Calculated properties

With MACE-MPA-0+D3(BJ) (machine-learned potential), we obtain for cubic ordered Al0.75Ga0.25N (Pm-3m, No. 221) (+2.25% (001) biaxial strain) an energy relative to the unstrained cell of 10.32 meV/atom and a mean in-plane stress, positive in tension of 8.100 GPa.

Calculations on monoclinic ordered In0.25Ga0.25Al0.5Sb (Cm, No. 8) ([001] axis strained uniaxially by +1%) with GGA-PBEsol yield an energy relative to the unstrained cell of 0.608 meV/atom and a uniaxial stress, positive in tension of 0.730 GPa.

Calculations on hexagonal CoMnSc12Te4 (P-62m, No. 189) (+1.5% (0001) biaxial strain) with MACE-MPA-0 (machine-learned potential) yield an energy relative to the unstrained cell of 3.064 meV/atom and a mean in-plane stress, positive in tension of 1.472 GPa.

Calculations on orthorhombic WPO5 (Pnma, No. 62) (+1% (001) biaxial strain) with PET-OMAD-S (machine-learned potential) yield an energy relative to the unstrained cell of 1.838 meV/atom and a mean in-plane stress, positive in tension of 2.064 GPa.

Calculations on Mo2Sn3S10 (C2/m) (-2.4% uniaxial strain along [010]) with rev-vdW-DF2 yield an energy relative to the unstrained cell of 4.609 meV/atom and a uniaxial stress, positive in tension of -2.990 GPa.

With GFN1-xTB (tight binding), we obtain for trigonal In3P2As (P3m1, No. 156) (+2% (0001) biaxial strain) an energy relative to the unstrained cell of 7.400 meV/atom and a mean in-plane stress, positive in tension of 2.143 GPa.

Calculations on Mo2S3Se (P-3m1) (+3% biaxial strain in the (0001) plane, other dimensions held) with MACE-MPA-0+D3(BJ) (machine-learned potential) yield an energy relative to the unstrained cell of 31.27 meV/atom and a mean in-plane stress, positive in tension of 8.272 GPa.

Calculations on trigonal Zn2MgO3 (P3m1, No. 156) (-3% (0001) biaxial strain) with GGA-PBEsol yield an energy relative to the unstrained cell of 14.60 meV/atom and a mean in-plane stress, positive in tension of -6.761 GPa.

Calculations on tetragonal TiSnBa2O6 (P4/mmm, No. 123) (-3% (110) biaxial strain) with GGA-PBEsol yield an energy relative to the unstrained cell of 27.71 meV/atom and a mean in-plane stress, positive in tension of -11.51 GPa.

With PET-MAD-S 1.6 (machine-learned potential), we obtain for trigonal Sn4InAu3 (P-3m1, No. 164) (-1.5% (11-20) biaxial strain) an energy relative to the unstrained cell of 1.936 meV/atom and a mean in-plane stress, positive in tension of -0.878 GPa.

Calculations on Nb3Mo3CoAg (R3) (+1.5% biaxial strain in the (0001) plane) with MACE-MPA-0 (machine-learned potential) yield an energy relative to the unstrained cell of 4.609 meV/atom and a mean in-plane stress, positive in tension of 2.970 GPa.

Calculations on monoclinic ordered Ta0.25Nb0.75WMo (Cm, No. 8) ([100] axis strained uniaxially by -1.5%) with SevenNet-0 (machine-learned potential) yield an energy relative to the unstrained cell of 1.149 meV/atom and a uniaxial stress, positive in tension of -1.474 GPa.

With MACE-MPA-0 (machine-learned potential), we obtain for tetragonal NbTiSr2O6 (P4/mmm, No. 123) (+4.5% shear deformation between [110] and [001]) an energy relative to the unstrained cell of 6.313 meV/atom and a shear stress of 3.487 GPa.

Calculations on monoclinic ordered SnGe0.5Si1.5N4 (Pm, No. 6) (+1.2% (001) biaxial strain) with GGA-PBEsol yield an energy relative to the unstrained cell of 2.571 meV/atom and a mean in-plane stress, positive in tension of 2.880 GPa.

Calculations on CoO (I-4m2) (+2.4% shear strain between [110] and [001]) with SevenNet-0 (machine-learned potential) (remark: doubtful) yield an energy relative to the unstrained cell of 0.885 meV/atom and a shear stress of 0.988 GPa.

Calculations on GaCsS2-mC16 ([010] axis strained uniaxially by -1%) with GGA-PBE yield an energy relative to the unstrained cell of 0.240 meV/atom and a uniaxial stress, positive in tension of -0.150 GPa.

With r2SCAN+D3(BJ)-ATM, we obtain for tetragonal Ti2SnBa3O9 (P4/mmm, No. 123) (+1% (100) biaxial strain) an energy relative to the unstrained cell of 2.771 meV/atom and a mean in-plane stress, positive in tension of 3.309 GPa.

Calculations on rhombohedral TaLi7O6 (R3, No. 146) ([0001] axis strained uniaxially by +4.5%) with DFT-LDA yield an energy relative to the unstrained cell of 8.236 meV/atom and a uniaxial stress, positive in tension of 6.830 GPa.

With GGA-PBEsol, we obtain for orthorhombic Ti2LaNaO6 (Amm2, No. 38) (-1.2% (010) biaxial strain) an energy relative to the unstrained cell of 4.162 meV/atom and a mean in-plane stress, positive in tension of -4.613 GPa.

Calculations on cubic ordered Mg0.75Cd0.25S (P-43m, No. 215) (-4.5% (111) biaxial strain) with SevenNet-l3i5 (machine-learned potential) yield an energy relative to the unstrained cell of 29.84 meV/atom and a mean in-plane stress, positive in tension of -4.705 GPa.

Calculations on rhombohedral Fe4NiMgO8 (R3m, No. 160) (-1.6% (0001) biaxial strain) with r2SCAN meta-GGA (remark: not the ground state; doubtful) yield an energy relative to the unstrained cell of 5.802 meV/atom.

With GGA-PBE, we obtain for wurtzite InN (P63mc, No. 186) (+2.4% equibiaxial strain in (0001), other strain components zero) an energy relative to the unstrained cell of 15.41 meV/atom and a mean in-plane stress, positive in tension of 6.260 GPa.

Calculations on hexagonal NiHf6Sb2 (P-62m, No. 189) (+1% (0001) biaxial strain) with PET-OMat-S (machine-learned potential) yield an energy relative to the unstrained cell of 2.363 meV/atom and a mean in-plane stress, positive in tension of 1.875 GPa.

Calculations on a sheet of HfZrSe10 (-0.5% biaxial strain in its plane) with vdW-DF-cx yield an energy relative to the unstrained cell of 0.503 meV/atom and a mean in-plane stress, positive in tension of -0.429 N/m.

With PET-MAD-S 1.6 (machine-learned potential), we obtain for monoclinic ordered Hf0.5Zr0.5TaO4 (Pm, No. 6) (-4.5% strain along [100], no Poisson relaxation) an energy relative to the unstrained cell of 27.52 meV/atom and a uniaxial stress, positive in tension of -18.23 GPa.

With EAM (force field), we obtain for orthorhombic AuPdTi2 (Pmm2, No. 25) ([001] axis strained uniaxially by +1.5%) an energy relative to the unstrained cell of 1.016 meV/atom and a uniaxial stress, positive in tension of 1.248 GPa.

With PET-MAD-S 1.6 (machine-learned potential), we obtain for cubic Ru2CrLi (Fm-3m, No. 225) (+1% equibiaxial strain in (001), other strain components zero) an energy relative to the unstrained cell of 3.601 meV/atom and a mean in-plane stress, positive in tension of 4.731 GPa.

With WC, we obtain for orthorhombic ordered Sn0.5Ge0.5O2 (Cmmm, No. 65) ([001] axis strained uniaxially by +1%) (remark: doubtful: it includes the strain energy of another functional's geometry) an energy relative to the unstrained cell of 2.757 meV/atom.

With PET-OMat-S (machine-learned potential), we obtain for CdHgSe2 (P3m1) (+1.5% uniaxial strain along [1-100], other dimensions held) an energy relative to the unstrained cell of 1.314 meV/atom and a uniaxial stress, positive in tension of 0.916 GPa.

With GGA-PBE, we obtain for rhombohedral SnPbO2 (R3m, No. 160) (-3% (0001) biaxial strain) an energy relative to the unstrained cell of 11.74 meV/atom and a mean in-plane stress, positive in tension of -3.406 GPa.

Calculations on monoclinic CuAu2Pd2Co (Pm, No. 6) (-1% (001) biaxial strain) with EAM (force field) yield an energy relative to the unstrained cell of 2.466 meV/atom and a mean in-plane stress, positive in tension of -2.779 GPa.

With GGA-PBE, we obtain for TiCoSi (Pnma) (-1.5% uniaxial strain along [010]) an energy relative to the unstrained cell of 2.006 meV/atom and a uniaxial stress, positive in tension of -2.960 GPa.